First-principles data

compound; symmetry; system; functional; remark; result
InGaZnO₄; P2/m; v_{Zn}, no cation disorder, net spin moment per supercell 1 μB in charge state +1 and 0 μB in charge state 0; DFT-HSE06; "one charge is never the lowest (negative U); such values missed their lab check"; "relaxation energy (charge +1, from the geometry of charge 0) 1.26 eV; Huang Rhys factor (charge +1, from the geometry of charge 0) 36; effective phonon energy (charge +1, along the +1/0 configuration coordinate) 31 meV; relaxation energy (charge 0, from the geometry of charge +1) 1.57 eV; Huang Rhys factor (charge 0, from the geometry of charge +1) 42; effective phonon energy (charge 0, along the +1/0 configuration coordinate) 34 meV"
non-crystalline SiO₂ with 4.1 surface OH groups per square nanometer; -; "reaction O-H* + HfCpCl3 → O-Hf(C5H5)Cl2* + HCl (HfCpCl3 = trichloro(cyclopentadienyl)hafnium) at a full inhibitor layer of bis(dimethylamino)dimethylsilane (bound by SiMe2(NMe2)2 + H* → SiC4H12N* + C2H7N; 2.1 per nm²), less one molecule per cell,, cell footprint 1.45 nm²"; optB88-vdW//r2SCAN+rVV10; "not checked against measurements; one patch of a glass that a learned potential made; the reference layer relaxed to a lower form; the slab has a lower form"; "transition-state energy (relative to the separated reactants) -0.28 eV; activation barrier (from the adsorbed state) 0.66 eV; shift of the transition-state energy by the inhibitor (inhibited less uninhibited surface, each at its best site) 0.26 eV; reaction energy (from the separated reactants to the adsorbed products) -0.70 eV; reaction energy (from the separated reactants to the separated products) -0.33 eV"